First-principles data

At the PET-OMAD-S (machine-learned potential) level, LaAgGa2 in R-3m shows a lowest optical phonon at the zone centre (negative if imaginary) of 86.05 cm⁻¹. According to PBEsol, Nb4Co in I4/m, no. 87 has a lowest optical phonon at the zone centre (negative if imaginary) of 133.6 cm⁻¹. At the PBEsol level, Ca4Mn4Sn3Ge in I4mm, no. 107 (remark: not the ground state) shows a lowest optical phonon at the zone centre (negative if imaginary) of 51.91 cm⁻¹. At the PBEsol level, Ti2BN in Cmcm, no. 63 (under +0.75% shear between [100] and [010]) shows a lowest optical phonon at the zone centre (negative if imaginary) of 176.8 cm⁻¹. According to PBEsol, Cu2CdSiSe2Te2 in C2 has a lowest optical phonon at the zone centre (negative if imaginary) of 43.18 cm⁻¹. At the r2SCAN+D3(BJ) level, ordered Sr0.25Ca0.75S in P4/mmm, no. 123 (uniaxial strain ∥ [110]: +1.5%, transverse dimensions constant) shows a lowest optical phonon at the zone centre (negative if imaginary) of 74.70 cm⁻¹, a mean electronic relative permittivity of 4.509 and a long-wavelength refractive index (mean over directions) of 2.123. According to r2SCAN+D3(BJ), W3MoS3Se5 in P3m1, no. 156 has a lowest optical phonon at the zone centre (negative if imaginary) of 16.66 cm⁻¹. As measured, CdGeAs2 (I-42d) has a thermal conductivity of 0.042 W/(cm K) (chalcopyrite, single crystal), a thermal conductivity of 4.18 W/(m K) (single crystal, in the basal plane) and a thermal conductivity of 4.9 W/(m K) (298 K). At the r2SCAN level, chalcopyrite CdGeAs2 in I-42d, no. 122 shows a lowest optical phonon at the zone centre (negative if imaginary) of 46.66 cm⁻¹, a mean lattice thermal conductivity at 300 K of 7.480 W/(m K), a lattice thermal conductivity across the c axis at 300 K of 7.399 W/(m K), a lattice thermal conductivity along the c axis at 300 K of 7.642 W/(m K) and a mean lattice thermal conductivity at 300 K with a single isotope of each element of 7.573 W/(m K). According to HSE06, YCd5 in F-43m, no. 216 has a lowest optical phonon at the zone centre (negative if imaginary) of 30.51 cm⁻¹. According to rVV10, Sn2GeSSe5 in P3m1, no. 156 (under +1.8% shear between [11-20] and [1-100]) has a lowest optical phonon at the zone centre (negative if imaginary) of 18.45 cm⁻¹. According to HISS, LuScV2O8 in I-4m2, no. 119 has a lowest optical phonon at the zone centre (negative if imaginary) of 111.8 cm⁻¹. At the rVV10 level, AlB2-type HfB2 shows a lowest optical phonon at the zone centre (negative if imaginary) of 432.8 cm⁻¹.